Calculations on electrons in the conduction band of ScSe3Sn [Cmc21] with HSE06 + spin-orbit coupling yield a Seebeck coefficient S at T = 600 K and doping concentration 1e+18 cm⁻³ of 3 uV/K, a Seebeck coefficient S at T = 600 K and doping concentration 1e+19 cm⁻³ of 3 uV/K, a Seebeck coefficient S at T = 600 K and doping concentration 1e+20 cm⁻³ of 4 uV/K and a Seebeck coefficient S at T = 600 K and doping concentration 1e+21 cm⁻³ of 6 uV/K.
Calculations on electrons in the conduction band of FeNb2PtSn2 [I-42d] with r2SCAN + spin-orbit coupling (remark: The undoped crystal's own electrons and holes change the coefficient by 10 μV/K or more up to 10¹⁸ per cm³ at 600 K and up to 10¹⁹ at 900 K, and the second set's often at heavier doping and lower temperature too. Those values hang on the gap, and on giving electrons and holes the same relaxation time. HSE06 gives these bands a gap of 1.08 eV) yield a Seebeck coefficient S at T = 600 K and doping concentration 1e+18 cm⁻³ of -531 uV/K, a Seebeck coefficient S at T = 600 K and doping concentration 1e+19 cm⁻³ of -356 uV/K, a Seebeck coefficient S at T = 600 K and doping concentration 1e+20 cm⁻³ of -172 uV/K and a Seebeck coefficient S at T = 600 K and doping concentration 1e+21 cm⁻³ of -53 uV/K.
Calculations on holes in the valence band of MoO6Sr2Zn [Fm-3m] with r2SCAN + spin-orbit coupling yield a Seebeck coefficient S at T = 600 K and doping concentration 1e+18 cm⁻³ of 792 uV/K, a Seebeck coefficient S at T = 600 K and doping concentration 1e+19 cm⁻³ of 593 uV/K, a Seebeck coefficient S at T = 600 K and doping concentration 1e+20 cm⁻³ of 395 uV/K and a Seebeck coefficient S at T = 600 K and doping concentration 1e+21 cm⁻³ of 197 uV/K.
With r2SCAN + spin-orbit coupling, we obtain for electrons in the conduction band of B2Ir3Lu [P6/mmm] (remark: The undoped crystal's own electrons and holes change the coefficient by 10 μV/K or more up to 10²¹ per cm³ at 300 K, up to 10²¹ at 600 K and up to 10²¹ at 900 K, and the second set's often at heavier doping and lower temperature too. Those values hang on the overlap, and on giving electrons and holes the same relaxation time. r2SCAN can close a real gap) a Seebeck coefficient S at T = 600 K and doping concentration 1e+18 cm⁻³ of -21 uV/K, a Seebeck coefficient S at T = 600 K and doping concentration 1e+19 cm⁻³ of -21 uV/K, a Seebeck coefficient S at T = 600 K and doping concentration 1e+20 cm⁻³ of -21 uV/K and a Seebeck coefficient S at T = 600 K and doping concentration 1e+21 cm⁻³ of -22 uV/K.
Calculations on electrons in PtS4F [P-1] with HSE06 + spin-orbit coupling yield a Seebeck coefficient S at T = 600 K and doping concentration 1e+18 cm⁻³ of -713 uV/K, a Seebeck coefficient S at T = 600 K and doping concentration 1e+19 cm⁻³ of -515 uV/K, a Seebeck coefficient S at T = 600 K and doping concentration 1e+20 cm⁻³ of -322 uV/K and a Seebeck coefficient S at T = 600 K and doping concentration 1e+21 cm⁻³ of -149 uV/K.
Calculations on electrons in the conduction band of BaBi2O6 [Fddd] with r2SCAN + spin-orbit coupling yield a Seebeck coefficient S at T = 600 K and doping concentration 1e+18 cm⁻³ of -489 uV/K, a Seebeck coefficient S at T = 600 K and doping concentration 1e+19 cm⁻³ of -294 uV/K and a Seebeck coefficient S at T = 600 K and doping concentration 1e+20 cm⁻³ of -123 uV/K.
Calculations on electrons in KSrAsO4·8H2O [I41md] with r2SCAN + spin-orbit coupling yield a Seebeck coefficient S at T = 600 K and doping concentration 1e+18 cm⁻³ of -506 uV/K, a Seebeck coefficient S at T = 600 K and doping concentration 1e+19 cm⁻³ of -310 uV/K and a Seebeck coefficient S at T = 600 K and doping concentration 1e+20 cm⁻³ of -135 uV/K.
Calculations on electrons in the conduction band of o-PSi with HSE06 + spin-orbit coupling yield a Seebeck coefficient S at T = 600 K and doping concentration 1e+18 cm⁻³ of -667 uV/K, a Seebeck coefficient S at T = 600 K and doping concentration 1e+19 cm⁻³ of -469 uV/K, a Seebeck coefficient S at T = 600 K and doping concentration 1e+20 cm⁻³ of -275 uV/K and a Seebeck coefficient S at T = 600 K and doping concentration 1e+21 cm⁻³ of -104 uV/K.
With r2SCAN + spin-orbit coupling, we obtain for electrons in Li2MgSiO4 [P21/c] a Seebeck coefficient S at T = 600 K and doping concentration 1e+18 cm⁻³ of -497 uV/K, a Seebeck coefficient S at T = 600 K and doping concentration 1e+19 cm⁻³ of -302 uV/K and a Seebeck coefficient S at T = 600 K and doping concentration 1e+20 cm⁻³ of -127 uV/K.
With HSE06 + spin-orbit coupling, we obtain for holes in the valence band of F6KP [R-3] (remark: The holes are so heavy that they may hop rather than move in bands, which the calculation assumes) a Seebeck coefficient S at T = 600 K and doping concentration 1e+18 cm⁻³ of 836 uV/K, a Seebeck coefficient S at T = 600 K and doping concentration 1e+19 cm⁻³ of 638 uV/K, a Seebeck coefficient S at T = 600 K and doping concentration 1e+20 cm⁻³ of 440 uV/K and a Seebeck coefficient S at T = 600 K and doping concentration 1e+21 cm⁻³ of 245 uV/K.
With r2SCAN + spin-orbit coupling, we obtain for electrons in Ca5GeSe6 [C2/m] a Seebeck coefficient S at T = 600 K and doping concentration 1e+18 cm⁻³ of -593 uV/K, a Seebeck coefficient S at T = 600 K and doping concentration 1e+19 cm⁻³ of -395 uV/K, a Seebeck coefficient S at T = 600 K and doping concentration 1e+20 cm⁻³ of -206 uV/K and a Seebeck coefficient S at T = 600 K and doping concentration 1e+21 cm⁻³ of -57 uV/K.
Calculations on holes in the valence band of CdHgSe2 [P3m1] with r2SCAN + spin-orbit coupling (remark: The undoped crystal's own electrons and holes change the coefficient by 10 μV/K or more up to 10¹⁹ per cm³ at 300 K, up to 10¹⁹ at 600 K and up to 10²⁰ at 900 K, and the second set's often at heavier doping and lower temperature too. Those values, of which some even have their sign reversed, hang on the gap, and on giving electrons and holes the same relaxation time. r2SCAN usually makes a gap too narrow. HSE06 gives these bands a gap of 0.47 eV) yield a Seebeck coefficient S at T = 600 K and doping concentration 1e+18 cm⁻³ of -89 uV/K, a Seebeck coefficient S at T = 600 K and doping concentration 1e+19 cm⁻³ of 83 uV/K, a Seebeck coefficient S at T = 600 K and doping concentration 1e+20 cm⁻³ of 210 uV/K and a Seebeck coefficient S at T = 600 K and doping concentration 1e+21 cm⁻³ of 89 uV/K.
With HSE06 + spin-orbit coupling, we obtain for holes in the valence band of Ba2InSe5Y [Cmc21] a Seebeck coefficient S at T = 600 K and doping concentration 1e+18 cm⁻³ of 600 uV/K, a Seebeck coefficient S at T = 600 K and doping concentration 1e+19 cm⁻³ of 404 uV/K, a Seebeck coefficient S at T = 600 K and doping concentration 1e+20 cm⁻³ of 220 uV/K and a Seebeck coefficient S at T = 600 K and doping concentration 1e+21 cm⁻³ of 73 uV/K.
With r2SCAN + spin-orbit coupling, we obtain for electrons in the conduction band of delafossite CuO2Rh (remark: The undoped crystal's own electrons and holes change the coefficient by 10 μV/K or more up to 10¹⁹ per cm³ at 900 K, and the second set's often at heavier doping and lower temperature too. Those values hang on the gap, and on giving electrons and holes the same relaxation time. r2SCAN usually makes a gap too narrow. HSE06 gives these bands a gap of 2.26 eV) a Seebeck coefficient S at T = 600 K and doping concentration 1e+18 cm⁻³ of -677 uV/K, a Seebeck coefficient S at T = 600 K and doping concentration 1e+19 cm⁻³ of -480 uV/K, a Seebeck coefficient S at T = 600 K and doping concentration 1e+20 cm⁻³ of -285 uV/K and a Seebeck coefficient S at T = 600 K and doping concentration 1e+21 cm⁻³ of -115 uV/K.
Calculations on holes in the valence band of molybdite (MoO3) with r2SCAN + spin-orbit coupling yield a Seebeck coefficient S at T = 600 K and doping concentration 1e+18 cm⁻³ of 740 uV/K, a Seebeck coefficient S at T = 600 K and doping concentration 1e+19 cm⁻³ of 542 uV/K, a Seebeck coefficient S at T = 600 K and doping concentration 1e+20 cm⁻³ of 344 uV/K and a Seebeck coefficient S at T = 600 K and doping concentration 1e+21 cm⁻³ of 153 uV/K.
Calculations on electrons in the conduction band of Ge5Se4Te [C2/m] with HSE06 + spin-orbit coupling yield a Seebeck coefficient S at T = 600 K and doping concentration 1e+18 cm⁻³ of -251 uV/K, a Seebeck coefficient S at T = 600 K and doping concentration 1e+19 cm⁻³ of -354 uV/K, a Seebeck coefficient S at T = 600 K and doping concentration 1e+20 cm⁻³ of -197 uV/K and a Seebeck coefficient S at T = 600 K and doping concentration 1e+21 cm⁻³ of -100 uV/K.
With HSE06 + spin-orbit coupling, we obtain for electrons in the conduction band of Ba2Si [Pnma] a Seebeck coefficient S at T = 600 K and doping concentration 1e+18 cm⁻³ of -181 uV/K, a Seebeck coefficient S at T = 600 K and doping concentration 1e+19 cm⁻³ of -254 uV/K and a Seebeck coefficient S at T = 600 K and doping concentration 1e+20 cm⁻³ of -111 uV/K.
With r2SCAN + spin-orbit coupling, we obtain for electrons in the conduction band of Mg3O8V2 [R-3m] (remark: The electrons are so heavy that they may hop rather than move in bands, which the calculation assumes) a Seebeck coefficient S at T = 600 K and doping concentration 1e+18 cm⁻³ of -877 uV/K, a Seebeck coefficient S at T = 600 K and doping concentration 1e+19 cm⁻³ of -678 uV/K, a Seebeck coefficient S at T = 600 K and doping concentration 1e+20 cm⁻³ of -480 uV/K and a Seebeck coefficient S at T = 600 K and doping concentration 1e+21 cm⁻³ of -281 uV/K.
With HSE06 + spin-orbit coupling, we obtain for electrons in the conduction band of Al3B2Ru4 [P4/mmm] a Seebeck coefficient S at T = 600 K and doping concentration 1e+18 cm⁻³ of 0 uV/K, a Seebeck coefficient S at T = 600 K and doping concentration 1e+19 cm⁻³ of 0 uV/K, a Seebeck coefficient S at T = 600 K and doping concentration 1e+20 cm⁻³ of 0 uV/K and a Seebeck coefficient S at T = 600 K and doping concentration 1e+21 cm⁻³ of 0 uV/K.
Calculations on electrons in the conduction band of rhabdophane-type LaO4P with r2SCAN + spin-orbit coupling (remark: The electrons are so heavy that they may hop rather than move in bands, which the calculation assumes) yield a Seebeck coefficient S at T = 600 K and doping concentration 1e+18 cm⁻³ of -922 uV/K, a Seebeck coefficient S at T = 600 K and doping concentration 1e+19 cm⁻³ of -724 uV/K, a Seebeck coefficient S at T = 600 K and doping concentration 1e+20 cm⁻³ of -525 uV/K and a Seebeck coefficient S at T = 600 K and doping concentration 1e+21 cm⁻³ of -327 uV/K.
Calculations on holes in cubic PbZrO3 [Pm-3m] with HSE06 + spin-orbit coupling yield a Seebeck coefficient S at T = 600 K and doping concentration 1e+18 cm⁻³ of 693 uV/K, a Seebeck coefficient S at T = 600 K and doping concentration 1e+19 cm⁻³ of 496 uV/K, a Seebeck coefficient S at T = 600 K and doping concentration 1e+20 cm⁻³ of 310 uV/K and a Seebeck coefficient S at T = 600 K and doping concentration 1e+21 cm⁻³ of 174 uV/K.
Calculations on holes in Li3Ga(BO3)2 [P-1] with r2SCAN + spin-orbit coupling (remark: The holes are so heavy that they may hop rather than move in bands, which the calculation assumes) yield a Seebeck coefficient S at T = 600 K and doping concentration 1e+18 cm⁻³ of 782 uV/K, a Seebeck coefficient S at T = 600 K and doping concentration 1e+19 cm⁻³ of 584 uV/K, a Seebeck coefficient S at T = 600 K and doping concentration 1e+20 cm⁻³ of 386 uV/K and a Seebeck coefficient S at T = 600 K and doping concentration 1e+21 cm⁻³ of 185 uV/K.
Calculations on electrons in Sr2Zn(OH)6 [P21/c] with r2SCAN + spin-orbit coupling yield a Seebeck coefficient S at T = 600 K and doping concentration 1e+18 cm⁻³ of -470 uV/K, a Seebeck coefficient S at T = 600 K and doping concentration 1e+19 cm⁻³ of -275 uV/K and a Seebeck coefficient S at T = 600 K and doping concentration 1e+20 cm⁻³ of -107 uV/K.
With HSE06 + spin-orbit coupling, we obtain for electrons in the conduction band of BaSi [Cmcm] a Seebeck coefficient S at T = 600 K and doping concentration 1e+18 cm⁻³ of -2 uV/K, a Seebeck coefficient S at T = 600 K and doping concentration 1e+19 cm⁻³ of -2 uV/K, a Seebeck coefficient S at T = 600 K and doping concentration 1e+20 cm⁻³ of -5 uV/K and a Seebeck coefficient S at T = 600 K and doping concentration 1e+21 cm⁻³ of -25 uV/K.